Simulation summary

The reaction HI(g) → I(surface) + 1/2 H2(g) on initially bare Rh(100), after adsorbing 0.9 I per nm² (1.15 nm² cell) was studied in r²SCAN+rVV10 (remark: this method missed its lab check; its electronic state is in doubt), where its average reaction energy from zero to this coverage equals -3.02 eV.

Within r²SCAN+rVV10, the reaction O(surface) + 1/2 S2(g) → S(surface) + 1/2 O2(g) on S-substituted bixbyite Y2O3(111) (6.2 O per nm² replaced by S, starting from the bare surface) (in-plane supercell area: 1.94 nm2) (remark: not checked against measurements; a rebuilt layer, which a real surface needn't reach) is found to have an average reaction energy from zero to this coverage of 1.75 eV.

The reaction O(surface) + F2(g) → 2 F(surface) + 1/2 O2(g) on fluorinated monoclinic ZrO2(001), with 7.5 bridging F per nm², after replacing 3.7 O per nm² by 2 F each (1.07 nm² cell) was studied in r²SCAN+rVV10 (remark: not checked against measurements), where its average reaction energy from zero to this coverage equals -4.89 eV.

The reaction O(surface) + 2 HBr(g) → 2 Br(surface) + H2O(g) on initially unmodified, bare monoclinic WO3(001) in which 3.7 O per square nanometre have each given way to 2 Br (in-plane supercell area: 1.08 nm2) was studied in HSE06//r²SCAN+rVV10 (remark: not checked against measurements), where its average reaction energy from zero to this coverage equals -0.29 eV and its average ΔE of reaction over the coverage range from 2.8 per nm² to the present coverage equals -0.63 eV.

The reaction 1/2 H2(g) → H(surface) on initially bare NbN(100), after adsorbing 1.3 H per nm² (0.78 nm² cell) was studied in RPBE//r²SCAN+rVV10 (remark: not checked against measurements), where its average reaction energy from zero to this coverage equals 0.14 eV.

Within r²SCAN+rVV10, the reaction N(g) → N(surface) on N/Mo(211) with 2.1 N atoms nm⁻² adsorbed on the originally clean surface (in-plane supercell area: 0.97 nm2) (remark: this method missed its lab check; its electronic state is in doubt; r2SCAN+rVV10's magnetism here may be an artefact) is found to have an average reaction energy from zero to this coverage of -6.44 eV.

Within r²SCAN+rVV10, the reaction H2S(g) → S(surface) + H2(g) on initially bare Ir(100), after adsorbing 0.9 S per nm² (1.18 nm² cell) (remark: this method missed its lab check) is found to have an average reaction energy from zero to this coverage of -3.00 eV.

The reaction 1/2 I2(g) → I(surface) on Si(100) slab with I surface coverage of 5.1 atoms per square nanometre, built from the bare p(2×2) surface with buckled dimers (in-plane supercell area: 1.18 nm2) was studied in RPA@PBEsol//r²SCAN+rVV10 (remark: r2SCAN+rVV10 missed its lab check on metals), where its average reaction energy from zero to this coverage equals -1.88 eV.

Within rev-vdW-DF2//r²SCAN+rVV10, the reaction HCl(g) → HCl(surface, split or whole) on Ge(100)-(2×1), with one H on each dimer atom, after adsorbing 3.1 HCl per nm² (1.28 nm² cell) (remark: r2SCAN+rVV10 missed its lab check on metals; a rebuilt layer, which a real surface needn't reach) is found to have an average reaction energy from zero to this coverage of -0.44 eV and an average ΔE of reaction over the coverage range from 2.3 per nm² to the present coverage of -0.14 eV.

The reaction Br(g) → Br(surface) on Br/4H-SiC(11-20) at 3.7 Br per nm², starting from the bare surface (in-plane supercell area: 1.07 nm2) was studied in HSE06//r²SCAN+rVV10 (remark: r2SCAN+rVV10 missed its lab check on metals), where its average reaction energy from zero to this coverage equals -2.78 eV.

The reaction H2S(g) → S(surface) + H2(g) on initially bare NiSi(010) surface (Pnma, shortest axis b) at an adsorbed S coverage of 0.9 nm⁻² (in-plane supercell area: 1.13 nm2) was studied in r²SCAN+rVV10 (remark: not checked against measurements; a rebuilt layer, which a real surface needn't reach; the starting surface has a lower form), where its average reaction energy from zero to this coverage equals -1.98 eV.

Within r²SCAN+rVV10, the reaction HF(g) → F(surface) + 1/2 H2(g) on GaAs(110) surface carrying 17.7 adsorbed fluorine atoms per nm², with no adsorbates beforehand (in-plane supercell area: 1.35 nm2) (remark: this method missed its lab check on metals; a rebuilt layer, which a real surface needn't reach) is found to have an average reaction energy from zero to this coverage of -0.63 eV.

Within r²SCAN+rVV10, the reaction HBr(g) → HBr(surface, split or whole) on previously adsorbate-free (110) face of rutile-structure GeO2 loaded with 8.4 HBr per square nanometer (in-plane supercell area: 1.07 nm2) (remark: not checked against measurements; a rebuilt layer, which a real surface needn't reach; sensitive to the slab's thickness) is found to have an average reaction energy from zero to this coverage of -0.95 eV and an average ΔE of reaction over the coverage range from 5.6 per nm² to the present coverage of -0.50 eV.

The reaction O(g) → O(surface) on CoSi2(111) with Si–Co–Si trilayer termination and 0.9 O atoms nm⁻² adsorbed on the initially clean surface (in-plane supercell area: 1.10 nm2) was studied in RPBE//r²SCAN+rVV10 (remark: not checked against measurements), where its average reaction energy from zero to this coverage equals -5.10 eV.

Within r²SCAN+rVV10, the reaction HF(g) → F(surface) + 1/2 H2(g) on initially bare Ag(100), after adsorbing 0.8 F per nm² (1.33 nm² cell) (remark: this method missed its lab check) is found to have an average reaction energy from zero to this coverage of -0.24 eV.

Within r²SCAN+rVV10, the reaction O(surface) + H2S(g) → S(surface) + H2O(g) on initially bare α-Al2O3(0001), after replacing 7.3 O per nm² by S (1.37 nm² cell) (remark: not checked against measurements; a rebuilt layer, which a real surface needn't reach) is found to have an average reaction energy from zero to this coverage of 0.70 eV and an average ΔE of reaction over the coverage range from 5.1 per nm² to the present coverage of 0.75 eV.

The reaction 1/2 Cl2(g) → Cl(surface) on Cl/Pd(111) with 5.1 Cl atoms nm⁻² adsorbed on the originally clean surface (in-plane supercell area: 0.79 nm2) was studied in r²SCAN+rVV10 (remark: this method missed its lab check; its electronic state is in doubt; r2SCAN+rVV10's magnetism here may be an artefact), where its average reaction energy from zero to this coverage equals -2.06 eV and its average ΔE of reaction over the coverage range from 3.8 per nm² to the present coverage equals -1.91 eV.

The reaction O(surface) + 2 HF(g) → 2 F(surface) + H2O(g) on F-terminated α-cristobalite SiO2(101) surface (4.9 F/nm²) after replacement of 1.8 O atoms per nm² with 2 F each (in-plane supercell area: 1.63 nm2) was studied in r²SCAN+rVV10 (remark: not checked against measurements), where its average reaction energy from zero to this coverage equals -0.88 eV and its average ΔE of reaction over the coverage range from 1.2 per nm² to the present coverage equals -0.90 eV.

Within HSE06//r²SCAN+rVV10, the reaction OH(surface) + HBr(g) → Br(surface) + H2O(g) on rearranged form of hydroxylated tetragonal SrTiO3(001), SrO-ended, with OH that bridge two Sr and lattice OH, after replacing 3.3 OH per nm² by Br (1.21 nm² cell) (remark: not checked against measurements) is found to have an average reaction energy from zero to this coverage of -1.07 eV and an average ΔE of reaction over the coverage range from 1.7 per nm² to the present coverage of -0.92 eV.

Within r²SCAN+rVV10, the reaction Br(g) → Br(surface) on initially bare ZrN(100), after adsorbing 9.5 Br per nm² (0.84 nm² cell) (remark: not checked against measurements) is found to have an average reaction energy from zero to this coverage of -3.62 eV.